At the DFT-r2SCAN level, a neutral As vacancy in zinc-blende InAs (space group F-43m) (32-site supercell, μ_In at the In-rich limit) (remark: doubtful: it includes the strain energy of another functional's geometry) shows a formation energy of 2.54 eV.
At the DFT-PBE level, a neutral P-on-N antisite defect in Ga2NP (space group P3m1) (36-atom supercell at -4.5% equibiaxial strain parallel to (0001), pure elements as reservoirs) shows a formation energy of 0.28 eV.
According to SevenNet-0+D3(BJ) (machine-learned potential), a neutral H interstitial in Nb2LiNaO6 (space group R3) (40-atom simulation cell, with respect to the elemental phases) has a formation energy of -0.29 eV.
At the MACE-MPA-0 (machine-learned potential) level, a neutral Sn-on-Si antisite (site 4 of 4) in SnSi4C5 (space group R3m) (40-atom cell, from the pure elements) shows a formation energy of 2.58 eV.
According to revPBE+D3(BJ), a neutral Zn vacancy in ZnMg5O6 (space group Amm2) (48-atom simulation cell, with respect to the elemental phases) (remark: doubtful: it includes the strain energy of another functional's geometry) has a formation energy of 5.57 eV.
At the PET-OMAD-S (machine-learned potential) level, a neutral C vacancy (next to 2 Ti and 4 Zr) in TiZr4C5 (space group C2/m) (30-atom simulation cell, with respect to the elemental phases) shows a formation energy of 0.80 eV.
At the MACE-MPA-0 (machine-learned potential) level, a neutral O interstitial in AgAu (space group R-3m) (32-site supercell, μ_Ag at the Ag-rich limit) shows a formation energy of 0.84 eV.
According to r2SCAN+D3(BJ)-ATM, a neutral Te-on-Se antisite (next to 1 Hf and 2 Pt) in a sheet of HfPtSe2Te2 (36-atom cell, from the pure elements) (remark: doubtful: it includes the strain energy of another functional's geometry) has a formation energy of 0.28 eV.
According to optB88-vdW, a neutral O vacancy (site 1 of 4) in Hf7Ba2O16 (space group R-3) (25-atom simulation cell, with respect to the elemental phases) (remark: doubtful: it includes the strain energy of another functional's geometry) has a formation energy of 6.82 eV.
According to PBE+D3(BJ), a neutral Bi-on-Se antisite defect (6-fold site) in laitakarite (Bi4Se3) (28-site supercell, μ_Se at the Se-rich limit) (remark: doubtful) has a formation energy of 1.96 eV.
According to DFT (LDA), a neutral S vacancy in Mo2SSe3 (space group P3m1) (24-atom cell, from the pure elements) (remark: doubtful: it includes the strain energy of another functional's geometry) has a formation energy of 4.09 eV.
At the DFT-r2SCAN level, a neutral P-on-B antisite defect (next to 2 N) in B3NP2 (space group Imm2) (30-atom simulation cell, with respect to the elemental phases) shows a formation energy of 2.06 eV.
At the DFT-PBE level, a neutral In vacancy (site 4 of 4) in Ga3In5N8 (space group P-4) (32-atom simulation cell, with respect to the elemental phases) shows a formation energy of 5.43 eV.
According to PET-OMat-S+D3(BJ) (machine-learned potential), a neutral Se-on-S antisite defect (site 4 of 6) in W5S6Se4 (space group Cm) (30-atom simulation cell, with respect to the elemental phases) has a formation energy of 0.61 eV.
At the DFT-PBEsol level, a neutral N vacancy (next to 4 Al and 2 Sc) in AlScN2 (space group P4/mmm) (32-atom simulation cell, with respect to the elemental phases) shows a formation energy of 3.44 eV.
At the DFT-PBEsol level, a neutral O interstitial in BC8 Si (32-atom simulation cell, with respect to the elemental phases) shows a formation energy of -3.01 eV.
According to DFT-PBEsol, a neutral Nb vacancy in beta-Nb2N (27-site supercell, μ_Nb at the Nb-rich limit) has a formation energy of 3.25 eV.
According to DFT-PBEsol, a neutral Mo-on-Ta antisite defect in MoTaN2 (space group P-6m2) (36-atom simulation cell, with respect to the elemental phases) has a formation energy of 1.23 eV.
According to PET-OMAD-S (machine-learned potential), a neutral N vacancy (next to 6 W) in Mo2W2TaN5 (space group P-6m2) (40-atom simulation cell, with respect to the elemental phases) has a formation energy of 0.66 eV.
At the DFT-PBE level, a neutral H interstitial in Z phase (CrNbN) (24-atom simulation cell, with respect to the elemental phases) shows a formation energy of 0.38 eV.
At the PET-OMAD-S (machine-learned potential) level, a neutral W vacancy (next to 2 Ge and 8 Si) in W3Ge2Si4 (space group Fmm2) (27-atom simulation cell, with respect to the elemental phases) shows a formation energy of 3.17 eV.
According to DFT-PBE, a neutral O interstitial in L12 Ru3Nb (32-site supercell, μ_Ru at the Ru-rich limit) has a formation energy of -1.18 eV.
According to DFT-PBE, a neutral Ti-on-Zr antisite defect in TiZrHfN3 (space group Imm2) (30-atom simulation cell, with respect to the elemental phases) (remark: doubtful: it includes the strain energy of another functional's geometry) has a formation energy of -0.08 eV.
At the SevenNet-0 (machine-learned potential) level, the neutral Cs self-interstitial in alpha-CsCl (space group Pm-3m) (32-site supercell, μ_Cs at the Cs-rich limit) shows a formation energy of 0.48 eV.